Calculated properties

r2SCAN meta-GGA run on orthorhombic Pd2 Ta1 in Immm, (0 1 5) face finished: work function = 4.63 eV
r2SCAN meta-GGA run on tetragonal Ga1 Pt1 Zr4 in P4/mcc, (0 0 1) face finished: work function = 4.15 eV
r2SCAN meta-GGA run on PtIn in C2/m, (40-1) surface finished: work function = 4.33 eV
r2SCAN meta-GGA run on orthorhombic As2 Si2 Y5 in Cmce, (1 0 0) face finished: work function = 3.79 eV
r2SCAN meta-GGA run on Ho2InSe in Cmcm, (010) surface finished: work function = 2.99 eV
r2SCAN+rVV10 run on tetragonal N3 Sc2 Ti1 in I4/mmm, (0 0 1) face finished: work function = 2.08 eV
r2SCAN meta-GGA run on monoclinic Ni3 Sc1 Zn9 in C2/m, (0 0 1) face, spin-unpolarized finished: work function = 4.08 eV
r2SCAN meta-GGA run on orthorhombic Ag1 Ca2 Cu2 in Cmmm, (0 1 0) face finished: work function = 3.49 eV
r2SCAN meta-GGA run on tetragonal Al3 Pd5 in I4/mmm, (1 0 0) face finished: work function = 4.66 eV
r2SCAN meta-GGA run on orthorhombic Ag1 Ba1 In4 in Cmcm, (0 1 0) face finished: work function = 3.90 eV
r2SCAN meta-GGA run on orthorhombic Ca2 In3 Sn3 in Pmmm, (1 1 2) face finished: work function = 3.71 eV
r2SCAN meta-GGA run on CeNi2As2 in P4/nmm, (100) surface finished: work function = 3.99 eV